With r2SCAN+D3(BJ), we obtain for InBi3S6 (R-3m, no. 166) (R-3m-ordered, unlike-pair fraction 0%) an energy of formation of -0.54 eV/atom.
Calculations on rock salt GaTe (-0.75% strain applied along the [001] axis) with PBEsol yield a density of states within about 0.2 eV of the Fermi level of 0.388 states/eV per atom, a mean Fermi velocity of 11.72 10⁵ m/s, an energy relative to the unstrained cell of 0.314 meV/atom and a uniaxial stress, positive in tension of -0.576 GPa.
Calculations on C12H8AgN5O3 (C2, no. 5) (at a pressure of 4 GPa) with r2SCAN+D3(BJ) yield a mean electron mass of 1.78 m_e.
With HSE06, we obtain for Al4CuPt2 (C2/m, no. 12) a volume of 14.5 Å³/atom.
With HSE06+D3(BJ), we obtain for rhombohedral Sb (R-3m) (+1.5% shear strain between [11-20] and [0001]) an energy relative to the unstrained cell of 0.854 meV/atom and a shear stress of 0.790 GPa.
Calculations on Bi3O4Cl (P4/mmm) with LAK yield an energy of formation of -1.46 eV/atom.
Calculations on Fe2YS6 (P-31m, no. 162) with WC yield a density of states within about 0.2 eV of the Fermi level of 0.573 states/eV per atom and a largest spin moment on one atom of 0.000 μB.
Calculations on CaPb4Te5 (R-3m, no. 166) with SevenNet-l3i5 (machine-learned potential) yield a volume of 35.2 Å³/atom.
Calculations on C4H8Cl2N8Zn (P21/c) with r2SCAN+D3(BJ) yield a mean electron mass of 2.74 m_e.
With r2SCAN, we obtain for CoCaGe (C2/m, no. 12) (at a pressure of 6 GPa) a transverse speed of sound in a polycrystal of 2.734 km/s and an elastic Debye temperature of 345.5 K.
Calculations on Al3S4 (C2/m, no. 12) with MACE-MPA-0 (machine-learned potential) yield a volume of 17.2 Å³/atom.
With PBEsol, we obtain for MnSeO4 (Cmcm) (-0.75% biaxial strain in the (001) plane) a net moment of 0.83 μB/atom.
Calculations on SiC (P3m1) (+2% uniaxial strain along [1-100], other dimensions held) with PBEsol yield a mean electron mass of 0.35 m_e. In the lab, unstrained SiC (phase not stated) shows an electron mass of 0.6 m_e (mean value).
Calculations on CuSr2Sb (Fm-3m, no. 225) with r2SCAN+D3(BJ) yield a volume of 29.4 Å³/atom.
With DD-r2SCANH, we obtain for C5H13Cl3N2Mg (P21, no. 4) a calculated smallest direct gap of 9.254 eV.
Calculations on Al8W (I4/mmm, no. 139) (-1% isotropic strain within the (001) plane) with r2SCAN yield a lattice constant a of 8.606 Å, a lattice constant c of 3.751 Å, a density of 4.778 g/cm³, a mean distance to the nearest neighbour of 2.725 Å, a shortest distance from W to its first shell of neighbours of 2.721 Å and a longest distance from W to its first shell of neighbours of 2.807 Å.
With MACE-MPA-0 (machine-learned potential), we obtain for W3Se4 (R-3, no. 148) an elastic constant C44 of 23.66 GPa, a Poisson's ratio (Hill average) of 0.254, a longitudinal speed of sound in a polycrystal of 2.318 km/s, a transverse speed of sound in a polycrystal of 1.331 km/s and an elastic Debye temperature of 156.5 K.
With LDA, we obtain for AlZrHf (P63/mmc, no. 194) a density of states within about 0.2 eV of the Fermi level of 0.929 states/eV per atom.
With PBEsol, we obtain for WVO5 (C2/c, no. 15) an energy of formation of -2.28 eV/atom.
With LDA (VWN), we obtain for GaZnFe4 (C2/m, no. 12) (++− spin pattern) a net moment of 0.52 μB/atom.
Calculations on GeSiC (P-3m1, no. 164) (-1.2% isotropic strain within the (0001) plane) with rev-vdW-DF2 yield a density of states within about 0.2 eV of the Fermi level of 0.177 states/eV per atom, an energy relative to the unstrained cell of 4.677 meV/atom and a mean in-plane stress, positive in tension of -4.153 GPa.
With PBEsol, we obtain for NbCr2TiO8 (C222, no. 21) (at a pressure of 6 GPa) a net moment of 0.42 μB/atom.
With r2SCAN, we obtain for Zn2Au2LaCd (P-3m1, no. 164) a density of states within about 0.2 eV of the Fermi level of 0.503 states/eV per atom, a shear modulus (Hill average) of 25.71 GPa, a Young's modulus (Hill average) of 70.27 GPa, a Poisson's ratio (Hill average) of 0.366, a longitudinal speed of sound in a polycrystal of 3.431 km/s and a transverse speed of sound in a polycrystal of 1.575 km/s.
Calculations on Ir2Co3PtFe2 (Pmmm, no. 47) with mTASK yield a calculated band gap of 0.00 eV.